Simulation summary

Compound & Symmetry & Case & Method & Remark & Result \\
\hline
a-In–Ga–Zn–O with cation ratio In:Ga:Zn = 5:1:3 & - & O atom (neighbours Ga at 1.86 Å (which has 4 O), In at 2.08 Å (5 O), In at 2.15 Å (6 O); 2.49 Å from the defect) at interstitial H (charge -1; as H on metal; nearest metals In at 1.8 Å, Ga at 2.0 Å, Ga at 2.6 Å, Zn at 2.8 Å and In at 3.4 Å) & r2SCAN & not checked against measurements; a learned potential made the glass; usually not the lowest form at this charge; without the cell's charged background, about 0.2 eV higher per unit of positive charge; with the core hole its sign may differ & initial-state O 1s binding-energy shift (relative to its element's mean in the defect-free film) -0.50 eV; initial-state O 1s binding-energy shift (relative to the same atom without the defect) -0.45 eV \\
cubic Dy₂O₃ & Ia-3, cubic & dysprosium-site molybdenum, lattice site of multiplicity 8 and Wyckoff letter a, bonded to 6 O, bond lengths averaging 2.28 Å & r2SCAN & - & Bader charge of the Mo atom (defect charge +3) 2.89 e; Bader charge of the Mo atom (defect charge +2) 2.60 e; Bader charge of the Mo atom (defect charge +1) 2.27 e; Bader charge of the Mo atom (defect charge 0) 1.87 e; Bader charge of the Mo atom (defect charge -1) 1.45 e \\
product complex of the gas-phase protolysis Al(N(CH3)2)3 + CH3OH → Al(N(CH3)2)2(CH3O) + HN(CH3)2 & - & spin-zero state & ωB97M-V//ωB97X-D3(BJ) & not checked against measurements & enthalpy at 298 K relative to the separated reactants -169.3 kJ/mol \\
isolated neutral As–Te diatomic system & - & positive sign corresponds to δ+ on Te, lowest electronic state obtained & scalar-relativistic r2SCAN & the basis may hold a barely bound electron too tightly & dipole moment (0.4 Å apart) -0.52 D \\
cerium-doped Hf₀.₅Zr₀.₅O₂ in the polar Pca2_1 phase, Ce on 6.25% of cation sites & - & zero external stress, random alloy modelled by one Hf₁₅Zr₁₅Ce₂O₆₄ SQS & r2SCAN & - & mean static permittivity (at fixed strain) 24.9; static permittivity along the long axis a (at fixed strain) 21.5; static permittivity along b (at fixed strain) 26.8; static permittivity along the polar axis c (at fixed strain) 26.3 \\
pristine Cu(111) & - & reaction HfCpCl3 → HfCl3* + C5H5* (HfCpCl3 = trichloro(cyclopentadienyl)hafnium) at a full inhibitor layer of acetylacetone (enol) (bound by Hacac → C5H7O2* + ½ H2; 2.7 per nm²), A = 1.48 nm² per cell & optB88-vdW//r2SCAN+rVV10 & not checked against measurements; includes a rearrangement of the surface; the inhibitors move aside, over an unknown barrier & reaction energy (from the separated reactants to the adsorbed products) -1.26 eV \\
[Cd(C₂H₄NO₂)(H₂O)₄]⁺ in aqueous solution & - & octahedral, singlet, ligand bound by 1 amine N and 1 carboxyl O; ligand, in any protonation state: glycinate & ωB97M-V/SMD//B3LYP-D4 with 12 explicit outer waters & - & total intrinsic atomic orbital charge on the outer waters 0.20 e \\
BN & F-43m & Si on B's site at the intrinsic stacking fault on (111), charge +1 & PBEsol on r2SCAN geometries & not checked against measurements & segregation energy (on the site nearest the fault plane, negative if bound, from the side of the polar fault on which the guest's energy is lower) -0.160 eV \\
B⁺ + Cl dissociation channel of isolated BCl⁺ & - & - & ωB97M-V//ωB97X-D3(BJ) & not checked against measurements & dissociation energy at 0 K 3.65 eV \\
hexagonal La2O3 & P-3m1 & vacancy of O next to a vacancy of O, charge -3, spin 3/2, on the O site with 4 La at a mean 2.39 Å and the O site with 4 La at a mean 2.39 Å, about C2h symmetry, nucleus: O with 4 La at 2.33 to 2.44 Å, 4.6 Å from the atom with the most spin, mean of 4 alike & HSE06 & the ground state is unsure & principal ¹⁷O hyperfine value (smallest in size) 0.07 MHz; principal ¹⁷O hyperfine value (middle in size) 0.37 MHz; principal ¹⁷O hyperfine value (largest in size) -1.69 MHz; core-polarization part of the isotropic ¹⁷O hyperfine coupling 0.33 MHz \\
an O vacancy near the interface of amorphous ZrO2 on amorphous SiO2 & - & 0.3 Å into the amorphous ZrO2 from interface 1, at a site bonded to 1 Si + 1 Zr, Fermi level at the VBM of amorphous ZrO2, against O2 molecules & r2SCAN & one site in one model; not checked against measurements & formation energy (charge +1) 3.84 eV; formation energy (charge 0) 5.63 eV \\
cubic AlAs & F-43m, cubic & substitutional C on the Al sublattice at an anti-phase boundary on (110), with an in-plane translation away from the ideal structure, q = +1 & r2SCAN & not checked against measurements; the reference site may not be converged & segregation energy (on the site nearest the fault plane, negative if bound) -1.666 eV \\
adsorbate-free Si(001)-(2×1) with one Sb atom immediately below the reaction site & - & reaction PH3(g) → PH2* + H* (dissociative adsorption) at the two atoms of one dimer (bare Si and bare Si), A = 2.36 nm² per surface cell & RPBE//r2SCAN+rVV10 & not checked against measurements & adsorption energy before reaction (negative if bound) -0.69 eV; reaction energy (from the separated reactants to the product) -1.55 eV \\
amorphous In-Zn mixed oxide with a molar In-to-Zn ratio of 1:2 & - & In atom (bonded to 5 O; 3.90 Å from the defect) at an O vacancy (charge 0; the missing O was bonded to 3 In and 1 Zn; nearest metals In at 1.2 Å, Zn at 2.1 Å, In at 2.3 Å, In at 3.1 Å and In at 3.2 Å) & r2SCAN & not checked against measurements; a learned potential made the glass; the structure isn't a minimum in HSE06; with the core hole its sign may differ & initial-state In 1s binding-energy shift (relative to its element's mean in the defect-free film) 0.12 eV; initial-state In 1s binding-energy shift (relative to the same atom without the defect) -0.01 eV \\
gas-phase dissociative ionization e⁻ + ScEtCl2 → ScCl2 + C2H5⁺ + 2 e⁻ & - & - & CCSD(T)//ωB97X-D3(BJ) & not checked against measurements & thermochemical threshold energy at 0 K 11.33 eV \\
rhombohedral Pd₁₅P₂ & R-3, rhombohedral & - & optB88-vdW//rev-vdW-DF2 & not checked against measurements; counts from a falsely ferromagnetic state of an element & harmonic free energy of formation at 200 °C (from solid Pd and black phosphorus) -0.242 eV/atom; harmonic free energy of formation at 300 °C (from solid Pd and black phosphorus) -0.244 eV/atom; harmonic free energy of formation at 400 °C (from solid Pd and black phosphorus) -0.246 eV/atom \\
RhF5 adsorbed on Al/Rh-terminated RhAl(110) & - & - & rev-vdW-DF2 & - & shortest bond from adsorbate Rh to surface Rh 2.51 Å; shortest bond from adsorbate F to surface Al 1.75 Å; longest Rh-F bond length within the adsorbate 2.34 Å \\
cubic W & Im-3m, cubic & step running along the [1-10] direction on the (110) facet, vicinal (9 9 -2), 14.2 Å terraces, step height 1 ML, no reconstruction, W site with CN = 7 for r_cut = 3.28 Å & PBEsol & - & outward displacement from the bulk site (normal to the vicinal surface) -0.22 Å; mean change in its bond lengths from the bulk -4.1 %; centre of its occupied d states (relative to the Fermi level) -2.13 eV \\
monoclinic ordered In₀.₁₂₅Al₀.₈₇₅N & Cm, monoclinic & aluminum-site beryllium, ordered alloy, Wyckoff 4b, NN: 4 N, d_avg = 1.89 Å, Δμ(Be) = -1.89 eV, Δμ(Al) = -3.06 eV vs. elements & r2SCAN with HSE06 band edges & not checked against measurements & formation energy with Fermi level at valence band top (charge +1) 2.31 eV; formation energy with Fermi level at valence band top (charge -1) 3.31 eV; formation energy with Fermi level in mid gap 1.04 eV \\
elementary step CH₃CNCH₃* → CH₃NCCH₂* + H* at the Al/Ni-terminated (110) surface of NiAl & - & - & harmonic transition-state theory on rev-vdW-DF2 & this method missed its lab check on barriers & log10 of the forward rate constant in s⁻¹ (200 °C) 2.7; log10 of the forward rate constant in s⁻¹ (300 °C) 4.4; log10 of the forward rate constant in s⁻¹ (400 °C) 5.6; log10 of the backward rate constant in s⁻¹ (300 °C, per site at unit coverages) 5.7 \\
TiN(001)/a-HfO₂/TiN(001) stack with 5.2 extra O atoms per nm² & - & O atom (bonded to 2 Hf at 2.05 to 2.07 Å and 1 Ti at 2.13 Å; 2.4 Å from the defect's centre; 2.1 Å into the amorphous HfO2 from the electrode's outer plane) at interstitial O (1.5 Å into the amorphous HfO2 from the electrode's outer plane) in a stack & r2SCAN & one small model of the interface; the stack has a lower, rebuilt form; includes a wider rearrangement of the stack; atoms move off their sites & Bader charge of O (ground state) -1.32 e; gain of electrons on the atom with a core hole (in the bands within about 1 eV of the Fermi level) -0.01 \\
gas-phase reaction HF + cyclo[OSiH2OSiH2] → HOSiH2OSiH2F & - & second reactant: a molecular model of a siloxane ring of two Si; surface modeled: silica & ωB97X-D3(BJ) & - & reaction entropy at 298 K and 1 bar -94.2 J/(mol K); zero-point contribution to the reaction enthalpy 8.8 kJ/mol \\
the reaction O2* → 2 O* on Ir(111) precovered with 9.7 O per nm² & - & 1.03 nm² cell & rev-vdW-DF2 & this method missed its lab check on clean surfaces' barriers; the barrier may be too high, as the path starts above the reactants' lowest state; the layer rearranges into a higher form than its reference, and a lower one may exist; the search may have missed a lower arrangement of the layer & reverse activation barrier from the separately adsorbed products 1.50 eV; energy of the transition state less that on the clean surface, both relative to the gas 1.31 eV \\
gas-phase dissociative electron attachment e⁻ + NiF(dmap) → Ni(dmap)⁻ + F & - & dmap: 1-dimethylamino-2-propoxo & ωB97M-V//ωB97X-D3(BJ) & not checked against measurements; a ground state's spin is unsure & thermochemical threshold energy at 0 K 5.02 eV \\
CHCHCH* on Co(0001) & - & - & rev-vdW-DF2 & - & shortest bond from adsorbate C to surface Co 1.93 Å; longest C-H bond length within the adsorbate 1.12 Å; C-C bond length within the adsorbate 1.43 Å \\
trigonal W₂C & P-31m, trigonal & interstitial aluminum & PBEsol on r2SCAN geometries & not checked against measurements & solution energy (against bulk Al) 4.63 eV \\
wurtzite ZnO & P63mc & As on O's site, charge 0, spin 1/2, about Cs symmetry, nucleus: O with 4 Zn at 1.96 to 1.98 Å, 3.3 Å from the atom with the most spin, mean of 2 alike & DD-PBE0 on HSE06 geometries & - & isotropic ¹⁷O hyperfine coupling a -10.8 MHz; axial ¹⁷O hyperfine coupling b (A∥ = a + 2b) -4.39 MHz; quadrupole coupling eQVzz/h of ¹⁷O -0.96 MHz; net spin on the atom (in its Voronoi cell) 0.026 electrons \\
trigonal Ta₂N & P-31m, trigonal & ruthenium diffusion by exchange with a vacancy, replacing tantalum, with a tantalum-site vacancy as its partner & r2SCAN & - & Bader charge of Ru (in the lowest state) -0.23 e; magnetic moment of Ru (in the lowest state) 0.0 μB; relaxation volume (in the lowest state) -6.6 Å³; shortest Ru-N distance (in the lowest state) 2.08 Å \\
the gas-phase reaction HF + cyclo[OSiH2OSiH2OSiH2OSiH2] → HOSiH2OSiH2OSiH2OSiH2F & - & second reactant: a molecular model of a siloxane ring of four Si; surface modeled: silica & transition-state theory with Eckart tunneling on PW6B95-D3(BJ)//ωB97X-D3(BJ) & not checked against measurements & log10 of the rate constant in cm³ molecule⁻¹ s⁻¹ (100 °C, high-pressure limit) -22.7; log10 of the rate constant in cm³ molecule⁻¹ s⁻¹ (200 °C, high-pressure limit) -20.7; log10 of the rate constant in cm³ molecule⁻¹ s⁻¹ (300 °C, high-pressure limit) -19.3; log10 of the rate constant in cm³ molecule⁻¹ s⁻¹ (400 °C, high-pressure limit) -18.3 \\
ZB InP & - & phosphorus-site gallium, N↑ − N↓ equivalent to 2 μB at q = 0 and 1 μB at q = -1 & HISS & the spin is unsure; the carrier changes its orbital on the way; from an extrapolated curve; such barriers missed their lab check, and real ones can be far lower & classical capture barrier from the configuration-coordinate curves (electron capture at charge 0) 0.14 eV; classical capture barrier from the configuration-coordinate curves (hole capture at charge -1) 0.52 eV \\
aqueous-phase W–O bond scission by HF + H₃O⁺ in the WO₃ model cluster WO₂(OH)-OWO₂OH & - & with 3 extra waters treated explicitly, 1 mol L⁻¹ preassembled etchant, metal first coordinates the incoming group & LC-ωPBE-D3(BJ)/SMD//B3LYP-D4 & this method missed its lab check; the change with temperature is unreliable; the metal has fewer neighbors than in many solids, so may react far more easily than its film; the metal may hold too few waters; ωB97M-V's barriers on metals are below measured ones; forms with a further bridge, which can be much lower, were left out & log10 of the Eyring rate per bond in s⁻¹ (80 °C, 1 mol/L of preassociated etchant) 5.4 \\
hafnon (HfSiO₄) & - & hafnium-site germanium & HSE06 & the carriers may be the host's own; a charge may not be stable; a further charge may be stable & highest stable charge 2 e \\